At the r²SCAN+rVV10 level, Al1 Ga1 Se2 Te1 (Cc) shows a shear modulus of 23 GPa and an E of 58 GPa.